Relaxed structures from a DFT study of interstitial Zn at the P core of the 30° Shockley partial in AlP (F-43m)

They can include metastable forms and reference structures, such as a clean host or a free molecule. Learned potentials proposed many of the starting structures, and made any amorphous part.

The host after the guest has left (288 Al and 288 P atoms), relaxed in r2SCAN:
576
Lattice="20.7067 -18.9869 0.9243 19.6401 18.9869 -0.847 0 0 15.4947" pbc="T T T"
P 12.067 9.077 -0.363
Al 14.318 9.86 -0.251
Al 27.749 9.921 -0.298
P 16.598 5.921 -0.199
P 23.325 5.928 -0.162
Al 18.836 6.707 -0.164
Al 25.546 6.733 -0.213
P 18.821 9.08 -0.181
P 25.528 9.097 -0.22
Al 21.059 9.874 -0.173
P 14.345 12.243 -0.232
Al 16.598 13.026 -0.155
Al 23.31 13.046 -0.166
P 21.162 2.761 -0.084
Al 16.65 3.547 -0.131
Al 23.38 3.561 -0.103
P 21.071 12.245 -0.141
P 16.657 15.402 -0.074
P 23.354 15.415 -0.092
Al 14.546 0.392 0.032
Al 21.283 0.393 0.033
Al 18.914 16.206 -0.045
P 12.328 -0.395 0.092
Al 25.944 -2.769 0.231
Al 12.473 -2.753 0.256
P 28.294 -6.712 0.374
P 30.556 -3.48 0.376
Al 10.312 -5.875 0.455
Al 30.538 -5.891 0.464
P 10.254 -3.509 0.46
P 8.101 -6.714 0.582
Al 5.957 -2.764 0.699
Al 32.83 -2.758 0.775
P 6.13 -0.396 0.837
Al 3.92 0.403 0.915
P 39.771 -0.404 1.027
P 33.027 -0.38 1.125
Al 37.567 0.405 1.07
P 4.1 2.777 1.158
Al 6.377 3.542 1.227
P 6.422 5.925 1.322
Al 33.341 3.648 1.405
P 33.358 5.996 1.449
Al 8.686 6.671 1.493
P 10.997 2.7 1.608
P 31.104 2.942 1.6
P 13.208 5.904 1.648
Al 28.879 6.788 1.603
P 28.872 9.138 1.618
Al 10.941 9.882 1.553
Al 13.238 3.519 1.722
P 26.673 5.945 1.716
Al 15.452 6.696 1.723
P 15.447 9.076 1.698
Al 24.407 9.881 1.726
P 17.798 2.763 1.823
P 24.508 2.764 1.839
Al 20.026 3.551 1.84
Al 26.711 3.582 1.777
P 19.968 5.921 1.779
Al 22.198 6.714 1.773
P 22.176 9.082 1.761
Al 17.693 9.864 1.752
P 17.713 12.24 1.783
P 24.408 12.244 1.761
Al 19.958 13.035 1.803
P 29.048 -0.408 1.949
P 20.011 15.409 1.882
Al 22.26 16.218 1.864
P 15.716 -0.396 1.971
P 22.43 -0.404 1.975
Al 17.93 0.395 1.955
Al 24.64 0.398 1.958
Al 31.105 0.655 1.977
P 18.085 -16.211 2.115
Al 20.33 -15.412 2.085
P 20.331 -3.556 2.1
Al 15.828 -2.761 2.11
Al 22.56 -2.773 2.11
Al 11.192 0.348 2.058
P 20.392 -13.039 2.164
Al 22.638 -12.252 2.175
Al 15.951 -12.218 2.218
P 15.947 -9.858 2.242
P 22.657 -9.877 2.201
Al 18.18 -9.074 2.2
Al 24.905 -9.101 2.246
P 18.156 -6.708 2.181
P 24.896 -6.722 2.218
Al 13.667 -5.917 2.248
Al 20.387 -5.925 2.169
P 13.613 -3.557 2.185
P 27.101 -3.557 2.202
Al 27.139 -5.939 2.288
Al 29.342 -2.762 2.256
P 29.409 -9.916 2.38
Al 11.463 -9.06 2.353
P 11.44 -6.702 2.365
P 31.667 -6.704 2.429
Al 6.997 -5.938 2.543
Al 9.223 -2.739 2.51
Al 33.928 -5.952 2.621
P 7.011 -3.586 2.621
P 33.981 -3.568 2.699
Al 36.257 -2.791 2.794
P 2.769 -0.392 2.843
Al 7.226 0.393 2.835
Al 0.554 0.404 2.899
P 36.453 -0.417 2.99
P 9.306 -0.498 3.091
Al 34.268 0.4 3.052
P 7.489 2.758 3.179
P 34.403 2.774 3.302
Al 32.242 6.778 3.399
Al 9.789 3.44 3.479
P 9.809 5.851 3.461
P 29.996 6.047 3.533
P 12.064 9.072 3.511
Al 29.994 3.714 3.55
Al 12.053 6.674 3.561
Al 14.314 9.858 3.624
Al 27.751 9.897 3.576
P 14.339 12.244 3.645
P 14.416 2.746 3.688
P 27.836 2.781 3.709
Al 16.648 3.545 3.741
P 16.596 5.918 3.674
P 23.326 5.924 3.709
Al 18.834 6.705 3.709
Al 25.547 6.729 3.658
P 18.817 9.077 3.692
P 25.526 9.09 3.653
Al 21.055 9.871 3.701
P 21.065 12.241 3.733
Al 16.593 13.025 3.721
Al 23.302 13.041 3.71
P 21.165 2.76 3.786
Al 23.381 3.558 3.769
P 16.647 15.402 3.806
P 23.339 15.411 3.788
Al 18.904 16.207 3.829
P 19.087 -0.398 3.897
P 25.741 -0.41 3.924
Al 14.621 0.379 3.924
Al 21.3 0.392 3.898
Al 27.929 0.409 3.876
P 21.43 -16.208 4.014
Al 23.688 -15.419 4.025
P 16.976 -3.556 4.043
Al 19.196 -2.765 4.023
P 12.431 -0.421 3.997
Al 16.995 -15.405 4.067
P 17.044 -13.035 4.14
P 23.752 -13.042 4.111
Al 19.283 -12.243 4.107
P 19.294 -9.872 4.134
Al 21.533 -9.088 4.135
P 21.516 -6.716 4.113
Al 17.03 -5.921 4.115
Al 23.756 -5.939 4.142
P 23.703 -3.565 4.068
Al 12.515 -2.779 4.145
Al 25.936 -2.776 4.108
Al 26.008 -12.268 4.178
P 26.033 -9.883 4.196
Al 14.828 -9.073 4.186
P 14.804 -6.714 4.169
P 28.294 -6.709 4.248
P 30.565 -3.481 4.247
P 12.597 -9.861 4.263
Al 28.285 -9.106 4.296
Al 30.54 -5.893 4.337
Al 10.347 -5.969 4.353
P 10.326 -3.627 4.395
P 8.108 -6.738 4.458
Al 5.936 -2.765 4.58
Al 32.851 -2.78 4.631
P 6.056 -0.392 4.753
Al 3.863 0.408 4.819
P 39.755 -0.402 4.896
P 33.133 -0.416 4.978
Al 37.548 0.405 4.955
Al 31.078 0.657 4.961
P 4.085 2.78 5.043
Al 6.362 3.547 5.11
P 6.416 5.927 5.204
Al 33.352 3.646 5.258
P 33.36 5.993 5.316
Al 8.682 6.671 5.366
Al 10.939 9.882 5.426
P 10.973 2.656 5.477
P 31.124 2.924 5.451
P 13.198 5.881 5.519
Al 28.876 6.779 5.492
P 28.873 9.124 5.5
Al 13.228 3.49 5.59
Al 26.706 3.579 5.637
P 26.669 5.941 5.59
Al 15.444 6.684 5.595
Al 22.199 6.711 5.645
P 15.442 9.066 5.57
P 22.172 9.077 5.634
Al 17.688 9.856 5.625
Al 24.403 9.869 5.599
P 24.397 12.23 5.634
P 17.809 2.764 5.693
P 24.503 2.762 5.712
Al 20.034 3.553 5.712
P 19.97 5.921 5.651
P 17.708 12.232 5.655
Al 19.951 13.029 5.677
Al 22.239 16.214 5.74
P 15.793 -0.408 5.844
P 29.149 -0.371 5.808
Al 17.985 0.399 5.83
Al 24.626 0.396 5.847
P 19.997 15.402 5.754
P 22.42 -0.406 5.857
Al 11.165 0.296 5.895
P 18.078 -16.21 5.992
Al 20.323 -15.41 5.96
P 20.388 -13.037 6.038
Al 22.636 -12.25 6.049
Al 20.386 -5.925 6.043
P 20.33 -3.557 5.974
Al 15.867 -2.773 5.984
Al 22.558 -2.774 5.986
Al 15.952 -12.219 6.089
P 15.946 -9.859 6.116
P 22.656 -9.874 6.076
Al 18.179 -9.075 6.073
Al 24.904 -9.098 6.124
P 18.155 -6.709 6.055
P 24.899 -6.717 6.094
Al 13.693 -5.948 6.121
P 13.664 -3.59 6.056
P 27.114 -3.545 6.075
Al 29.357 -2.737 6.12
Al 11.482 -9.127 6.227
P 11.487 -6.791 6.236
Al 27.143 -5.93 6.162
P 29.407 -9.917 6.255
P 31.665 -6.704 6.304
Al 6.987 -5.971 6.413
Al 9.218 -2.902 6.385
Al 33.923 -5.947 6.499
P 6.98 -3.619 6.495
P 33.967 -3.559 6.586
Al 36.241 -2.78 6.672
P 2.717 -0.397 6.726
Al 0.522 0.409 6.772
Al 7.09 0.39 6.761
P 36.395 -0.401 6.874
Al 34.2 0.446 6.962
P 9.193 -0.602 7.066
P 7.493 2.738 7.056
P 34.387 2.804 7.185
P 9.808 5.847 7.332
Al 32.246 6.754 7.281
Al 9.803 3.44 7.353
Al 29.991 3.647 7.411
P 30.007 5.996 7.405
Al 12.054 6.673 7.43
P 12.063 9.07 7.382
Al 27.746 9.888 7.45
P 16.599 5.92 7.545
Al 25.545 6.721 7.534
P 25.523 9.082 7.527
Al 14.313 9.855 7.495
P 14.339 12.239 7.515
P 14.429 2.749 7.554
P 27.82 2.789 7.579
Al 16.66 3.548 7.609
Al 23.382 3.558 7.644
P 23.323 5.923 7.584
Al 18.837 6.706 7.581
P 18.816 9.077 7.566
Al 21.054 9.867 7.574
P 21.059 12.237 7.607
Al 16.591 13.022 7.592
Al 23.295 13.033 7.583
Al 27.981 0.438 7.715
P 21.166 2.76 7.662
P 16.644 15.399 7.672
P 23.318 15.4 7.659
Al 18.897 16.205 7.702
P 12.502 -0.445 7.771
P 19.093 -0.399 7.79
P 25.782 -0.401 7.788
Al 14.67 0.386 7.753
Al 21.301 0.393 7.783
P 21.421 -16.205 7.89
Al 16.988 -15.399 7.945
Al 23.678 -15.412 7.907
P 16.987 -3.561 7.931
P 23.707 -3.559 7.942
Al 19.204 -2.766 7.904
P 17.041 -13.03 8.016
P 23.747 -13.037 7.988
Al 19.28 -12.24 7.982
P 19.292 -9.869 8.009
Al 21.532 -9.085 8.009
P 21.516 -6.712 7.988
Al 17.035 -5.926 7.996
Al 23.756 -5.934 8.016
Al 12.554 -2.809 7.994
Al 25.942 -2.77 7.978
Al 26.007 -12.274 8.063
P 26.032 -9.888 8.074
Al 14.829 -9.083 8.067
P 14.812 -6.724 8.056
P 28.292 -6.71 8.122
P 30.555 -3.479 8.123
P 12.602 -9.886 8.156
Al 28.284 -9.107 8.17
Al 10.371 -6.072 8.194
Al 30.536 -5.89 8.211
P 10.399 -3.756 8.199
P 8.107 -6.752 8.329
Al 5.905 -2.772 8.455
Al 32.83 -2.757 8.521
P 5.955 -0.401 8.661
Al 3.79 0.418 8.701
P 39.741 -0.404 8.767
Al 37.546 0.407 8.813
P 33.03 -0.379 8.871
P 4.08 2.782 8.918
Al 6.377 3.512 9.002
P 6.42 5.901 9.084
Al 33.341 3.647 9.158
P 33.357 5.994 9.208
Al 8.682 6.663 9.242
P 11.031 2.701 9.343
P 31.103 2.94 9.349
Al 10.938 9.879 9.298
P 9.263 -0.609 9.371
P 13.215 5.911 9.39
Al 28.879 6.774 9.352
P 15.447 9.078 9.444
P 28.875 9.121 9.368
Al 13.266 3.531 9.459
Al 26.71 3.576 9.526
P 19.97 5.922 9.526
P 26.671 5.938 9.465
Al 15.459 6.7 9.469
Al 22.199 6.713 9.521
P 22.175 9.08 9.508
Al 17.692 9.863 9.5
Al 24.407 9.875 9.472
P 17.706 12.237 9.53
P 24.407 12.238 9.503
P 17.806 2.765 9.567
P 24.506 2.761 9.588
Al 20.032 3.553 9.586
Al 19.949 13.03 9.551
P 19.988 15.402 9.629
Al 22.229 16.211 9.614
P 15.761 -0.4 9.726
P 22.429 -0.404 9.734
P 29.048 -0.408 9.697
Al 11.38 0.356 9.67
Al 17.964 0.398 9.711
Al 24.64 0.396 9.71
Al 31.106 0.654 9.725
Al 20.317 -15.406 9.835
P 18.075 -16.209 9.864
P 20.385 -13.035 9.912
Al 22.632 -12.248 9.925
P 22.653 -9.873 9.95
P 18.156 -6.708 9.938
Al 20.388 -5.924 9.921
P 13.659 -3.581 9.94
P 20.332 -3.555 9.856
Al 15.863 -2.767 9.861
Al 22.561 -2.772 9.862
Al 15.95 -12.219 9.97
P 15.945 -9.858 9.999
Al 18.179 -9.074 9.952
Al 24.902 -9.1 9.999
P 24.894 -6.72 9.968
Al 13.689 -5.942 9.998
Al 27.137 -5.938 10.036
P 27.1 -3.557 9.951
Al 29.341 -2.762 10.004
P 29.406 -9.923 10.127
Al 11.482 -9.123 10.113
P 11.483 -6.785 10.13
Al 9.257 -2.899 10.075
P 31.665 -6.707 10.175
Al 6.997 -5.953 10.282
P 7.01 -3.596 10.348
Al 33.926 -5.953 10.368
P 33.977 -3.569 10.447
Al 36.252 -2.791 10.544
Al 7.304 0.315 10.542
P 2.671 -0.401 10.605
P 36.45 -0.418 10.742
Al 0.487 0.412 10.655
Al 34.265 0.399 10.803
P 7.556 2.684 10.923
P 34.4 2.773 11.055
Al 9.837 3.442 11.231
P 9.82 5.85 11.202
Al 32.243 6.781 11.165
Al 29.995 3.714 11.301
P 29.997 6.048 11.287
Al 12.061 6.681 11.306
P 12.066 9.077 11.257
Al 27.752 9.899 11.32
P 14.426 2.76 11.432
P 16.601 5.923 11.42
Al 25.548 6.73 11.407
P 18.82 9.079 11.439
P 25.527 9.091 11.4
Al 14.316 9.861 11.371
Al 21.057 9.871 11.448
P 14.339 12.246 11.392
P 21.163 2.761 11.536
P 27.837 2.781 11.459
Al 16.659 3.55 11.486
Al 23.38 3.558 11.518
P 23.326 5.925 11.458
Al 18.839 6.707 11.456
P 21.066 12.241 11.478
Al 16.593 13.025 11.47
Al 23.303 13.041 11.452
P 23.339 15.408 11.52
Al 14.608 0.393 11.632
Al 27.93 0.409 11.626
P 16.644 15.402 11.557
Al 18.901 16.206 11.583
P 12.413 -0.416 11.675
P 19.078 -0.396 11.668
P 25.742 -0.409 11.675
Al 21.295 0.394 11.657
P 21.415 -16.204 11.763
Al 16.99 -15.404 11.819
Al 23.676 -15.411 11.781
P 16.975 -3.551 11.813
P 23.703 -3.563 11.819
Al 19.196 -2.763 11.782
P 17.042 -13.034 11.892
P 23.746 -13.036 11.861
Al 26.008 -12.277 11.933
Al 19.28 -12.242 11.858
P 19.292 -9.871 11.885
P 26.033 -9.89 11.945
Al 14.826 -9.068 11.946
Al 21.532 -9.086 11.885
P 14.802 -6.708 11.94
P 21.516 -6.714 11.865
Al 17.029 -5.917 11.874
Al 23.755 -5.936 11.891
Al 12.518 -2.781 11.858
Al 25.936 -2.776 11.858
P 12.597 -9.858 12.049
Al 28.285 -9.109 12.043
P 28.294 -6.711 11.995
P 10.333 -3.628 12.033
P 30.565 -3.483 11.995
Al 10.349 -5.97 12.052
Al 30.539 -5.895 12.084
P 8.111 -6.737 12.198
Al 5.933 -2.754 12.317
Al 32.85 -2.781 12.381
P 6.016 -0.386 12.435
Al 3.834 0.41 12.521
P 33.134 -0.418 12.73
P 39.741 -0.404 12.668
Al 37.538 0.404 12.715
Al 31.08 0.657 12.713
P 4.097 2.777 12.777
Al 6.397 3.499 12.851
P 6.428 5.894 12.942
Al 33.352 3.648 13.012
P 33.361 5.995 13.077
Al 8.687 6.664 13.111
P 11.027 2.714 13.228
P 31.125 2.925 13.202
Al 28.877 6.794 13.242
Al 10.94 9.881 13.173
P 9.119 -0.528 13.313
Al 13.256 3.534 13.34
P 13.216 5.915 13.266
P 26.671 5.949 13.339
Al 15.459 6.702 13.343
P 15.451 9.08 13.317
P 28.871 9.143 13.25
Al 24.406 9.878 13.346
P 17.799 2.765 13.444
Al 26.706 3.585 13.386
P 19.969 5.921 13.4
Al 22.199 6.714 13.394
P 22.176 9.081 13.381
Al 17.696 9.865 13.373
P 17.716 12.239 13.402
P 24.405 12.24 13.375
Al 19.961 13.034 13.424
P 24.504 2.765 13.461
Al 20.028 3.551 13.462
P 20.013 15.407 13.501
Al 22.261 16.216 13.482
P 15.709 -0.39 13.607
P 22.418 -0.405 13.61
P 29.15 -0.371 13.557
Al 11.219 0.35 13.58
Al 17.928 0.397 13.585
Al 24.626 0.398 13.597
P 18.074 -16.211 13.742
Al 20.319 -15.409 13.712
P 20.329 -3.555 13.729
Al 15.832 -2.757 13.737
Al 22.557 -2.772 13.737
P 20.387 -13.037 13.787
Al 15.952 -12.216 13.842
Al 22.634 -12.249 13.8
P 22.657 -9.873 13.824
Al 18.179 -9.073 13.826
P 18.154 -6.707 13.81
P 24.9 -6.716 13.84
Al 20.386 -5.924 13.794
P 13.616 -3.549 13.818
P 27.116 -3.546 13.822
P 15.946 -9.856 13.872
Al 24.905 -9.096 13.869
Al 13.668 -5.911 13.875
Al 27.145 -5.931 13.909
Al 29.358 -2.737 13.869
P 29.408 -9.922 13.999
Al 11.464 -9.059 13.991
P 11.443 -6.701 14.009
Al 9.203 -2.749 13.954
P 31.665 -6.705 14.051
Al 6.993 -5.943 14.151
Al 33.924 -5.947 14.248
P 7.003 -3.596 14.216
P 33.968 -3.559 14.335
Al 36.243 -2.781 14.424
Al 7.268 0.365 14.376
P 2.757 -0.395 14.473
Al 0.552 0.405 14.526
P 36.397 -0.403 14.635
Al 34.202 0.444 14.715
P 7.529 2.725 14.806
P 34.391 2.801 14.934
Al 32.239 6.78 15.029
Al 9.818 3.454 15.1
P 9.816 5.859 15.08
Al 29.992 3.656 15.158
P 30.006 6.006 15.152
Al 12.06 6.681 15.181
P 14.415 2.76 15.311
P 27.822 2.794 15.326
P 19.068 -0.397 15.532
P 25.785 -0.4 15.534
Al 27.983 0.442 15.461
P 21.432 -16.207 15.632
Al 23.692 -15.418 15.643
Al 16.991 -15.401 15.695
P 23.753 -13.042 15.732
Al 19.283 -12.241 15.731
P 21.519 -6.713 15.736
Al 17.022 -5.917 15.742
P 16.964 -3.551 15.677
P 23.71 -3.559 15.689
Al 19.187 -2.764 15.651
P 17.045 -13.032 15.764
Al 26.013 -12.275 15.793
P 19.296 -9.871 15.757
P 26.035 -9.889 15.813
Al 14.822 -9.066 15.814
Al 21.535 -9.086 15.757
P 14.794 -6.705 15.802
Al 23.759 -5.934 15.762
P 12.589 -9.851 15.904
Al 28.286 -9.109 15.915
